{"formula": "2-atom zinc cluster supported on β-Si3N4(10-10) bearing 4.5 NH2 and 4.5 NH per square nanometre", "case": "best structure from the search, no reaction with the substrate", "xc": "PBEsol", "remark": "the same calculation in r2SCAN+rVV10 missed its lab check", "binding energy per atom relative to isolated adatoms (positive = bound) [eV]": 0.09, "single-atom removal energy, referenced to an isolated adatom on the surface [eV]": 0.18, "formation energy per metal atom (reference: bulk metal) [eV]": 1.38, "binding energy per atom relative to free atoms (positive = bound) [eV]": 0.20}